{"formula": "cubic lead sulfide (100)/PbFCl-type lanthanum fluorosulfide (001) interface, lattice match 2", "xc": "r2SCAN+rVV10", "work of separation [J/m²]": 0.400, "shortest distance across [Å]": 3.29, "interface dipole [eV]": -0.727}
{"formula": "tetragonal germanium dioxide (110)/P-AuBr(001) interface, lattice match 2", "xc": "r2SCAN+rVV10 with HSE06 band edges", "valence offset (film less substrate) [eV]": -3.28, "conduction offset (film less substrate) [eV]": -2.03}
{"formula": "bismuth(0001)/beryllium oxide (10−10) (wurtzite type) stack", "xc": "r2SCAN+rVV10 with HSE06 band edges", "electron barrier [eV]": 5.28}
{"formula": "orthorhombic copper monotelluride (001)/titanium dioxide (110) [P42/mnm] interface", "xc": "r2SCAN+rVV10", "remark": "this method failed a lab check: work of separation", "work of separation [J/m²]": 0.310}
{"formula": "tetragonal Fe3Pd4", "sg": "I4/mmm", "xc": "r2SCAN", "density [g/cm³]": 10.14, "energy above competing phases [meV/atom]": 7, "cohesive energy [eV/atom]": 4.48, "states at Fermi level [per eV per atom]": 0.61}
{"formula": "hexagonal molybdenum ditelluride (0001)/γ-AgI(111)B interface", "xc": "r2SCAN+rVV10 with HSE06 band edges", "valence offset (film less substrate) [eV]": 0.359, "conduction offset (film less substrate) [eV]": -0.708}
{"formula": "Rh(111) on WO3(001) (monoclinic tungsten trioxide structure)", "xc": "r2SCAN+rVV10", "spacing [Å]": 1.95}
{"formula": "Ag(001) on LaAlO3(10−10) (rhombohedral perovskite structure)", "xc": "r2SCAN+rVV10", "remark": "this method failed a lab check: a work of adhesion's change between two substrates", "work of separation [J/m²]": 0.770, "work of adhesion (at most twice the metal's surface energy) [J/m²]": 0.771, "contact angle [degrees]": 114}
{"formula": "F-43m BeS(110) on Im-3 IrP3(110)", "xc": "r2SCAN+rVV10", "work of separation [J/m²]": 0.733, "shortest distance across [Å]": 2.11, "interface dipole [eV]": -0.301}
{"formula": "silver(111)/zirconia(001) (baddeleyite structure) stack", "xc": "r2SCAN+rVV10 with HSE06 band edges", "electron barrier [eV]": 1.13}
{"formula": "boron arsenide (001) covered by thulium", "xc": "r2SCAN with HSE06 band edges", "remark": "this method failed a lab check: a barrier's change between two contacts on one III–V crystal; this method failed a lab check: a barrier's change between two nitrides or other such compounds on Si or Ge; 4f levels left out", "electron barrier [eV]": 0.986, "hole barrier [eV]": 0.775}
{"formula": "tetragonal molybdenum dioxide (101) contact to rhombohedral indium borate (10-11), lattice match 2", "xc": "r2SCAN+rVV10 with HSE06 band edges", "remark": "this method failed a lab check: a barrier's change between two metals on one substrate", "electron barrier [eV]": 0.727, "hole barrier [eV]": 4.03}
{"formula": "δ-Ni2Si(100)/cubic Ba3SnO(111) interface", "xc": "r2SCAN+rVV10", "work of separation [J/m²]": 2.47, "shortest distance across [Å]": 2.54, "contact potential [eV]": 2.18}
{"formula": "sodium(110)/titanium nitride (110) (rock salt type) stack", "xc": "r2SCAN+rVV10", "work of separation [J/m²]": 1.51, "work of adhesion (at most twice the metal's surface energy) [J/m²]": 0.526, "contact angle [degrees]": 0, "spacing [Å]": 1.90}
{"formula": "Fe8Co2Ga", "sg": "C2/m", "case": "(601) surface", "xc": "r2SCAN", "surface energy [J/m²]": 2.42}
{"formula": "hexagonal Ta2AlC(0001) contact to hexagonal molybdenum diselenide (0001)", "xc": "r2SCAN+rVV10 with HSE06 band edges", "remark": "this method failed a lab check: a barrier's change between two metals on one substrate", "electron barrier [eV]": 0.613, "hole barrier [eV]": 0.789}
{"formula": "Fd-3m Ge(100) on P42/mnm MgH2(100)", "xc": "r2SCAN+rVV10 with HSE06 band edges", "valence offset (film less substrate) [eV]": 3.35, "conduction offset (film less substrate) [eV]": -0.856}
{"formula": "potassium tantalate–AgTa0.5Nb0.5O3 heterointerface, strained to KTaO3 (001)", "xc": "a dielectric-dependent hybrid+SOC", "remark": "this method failed a lab check: barrier for electrons", "electron barrier from the first layer into the second [eV]": -0.341}
{"formula": "rhombohedral HfTiC2", "sg": "R-3m", "xc": "r2SCAN", "bulk modulus [GPa]": 250}
{"formula": "R-3m Ba2NF(10-14) on I41/amd Mg2NF(001)", "xc": "r2SCAN+rVV10 with HSE06 band edges", "valence offset (film less substrate) [eV]": 0.728, "conduction offset (film less substrate) [eV]": -1.11}
{"formula": "tetragonal Hf3Si2(110) contact to rhombohedral SnSb2Te4(0001)", "xc": "r2SCAN+rVV10 with HSE06 band edges", "remark": "this method failed a lab check: a barrier's change between two metals on one substrate", "electron barrier [eV]": -0.0351, "hole barrier [eV]": 0.253}
{"formula": "cubic zinc selenide (110)/tetragonal barium ditelluride (112) interface", "xc": "r2SCAN+rVV10", "work of separation [J/m²]": 0.500, "shortest distance across [Å]": 2.68, "interface dipole [eV]": 0.777}
{"formula": "rock-salt neodymium antimonide (100)/monoclinic CuAl(001) interface", "xc": "r2SCAN+rVV10", "work of separation [J/m²]": 1.63, "shortest distance across [Å]": 2.57, "contact potential [eV]": -0.516}
{"formula": "cubic YMg(100) contact to tetragonal AlInAs2(100) [zincblende (110)], lattice match 2", "xc": "r2SCAN+rVV10 with HSE06 band edges", "remark": "this method failed a lab check: a barrier's change between two metals on one substrate", "electron barrier [eV]": 0.528, "hole barrier [eV]": 0.870}
{"formula": "tetragonal molybdenum disilicide (110)/indium monoselenide (0001) [P63/mmc] interface", "xc": "r2SCAN+rVV10", "shortest distance across [Å]": 2.61, "interface dipole [eV]": -0.225}
{"formula": "orthorhombic AuSn4(010) contact to cubic boron phosphide (100)", "xc": "r2SCAN+rVV10 with HSE06 band edges", "remark": "this method failed a lab check: a barrier's change between two metals on one substrate", "electron barrier [eV]": 1.37, "hole barrier [eV]": 0.577}
{"formula": "nickel(111)/tantalum nitride (10−10) (tungsten carbide structure) stack", "xc": "r2SCAN+rVV10", "work of separation [J/m²]": 2.95, "work of adhesion (at most twice the metal's surface energy) [J/m²]": 2.95, "contact angle [degrees]": 78.9, "spacing [Å]": 1.83}
{"formula": "ruthenium(0001)/yttrium tantalate (010) (M′-fergusonite type) stack", "xc": "r2SCAN+rVV10 with HSE06 band edges", "electron barrier [eV]": 1.39}
{"formula": "tetragonal calcium molybdate (101)/hexagonal gallium nitride (10-10) interface", "xc": "r2SCAN+rVV10 with HSE06 band edges", "valence offset (film less substrate) [eV]": -2.03, "conduction offset (film less substrate) [eV]": -0.406}
{"formula": "cubic cadmium telluride (110)/tetragonal InGaSb2(100) [zincblende (110)] interface", "xc": "r2SCAN+rVV10", "work of separation [J/m²]": 0.941, "shortest distance across [Å]": 2.77, "interface dipole [eV]": 0.0783}
{"formula": "orthorhombic Zr2Se(010)/zircon-type yttrium orthovanadate (100) interface", "xc": "r2SCAN+rVV10", "shortest distance across [Å]": 2.05, "interface dipole [eV]": -0.623}
{"formula": "Re(0001) on WC-ended W2C(110) (ζ-Fe2N structure)", "xc": "r2SCAN+rVV10", "work of separation [J/m²]": 5.23, "work of adhesion (at most twice the metal's surface energy) [J/m²]": 5.23, "contact angle [degrees]": 50.9, "spacing [Å]": 1.41}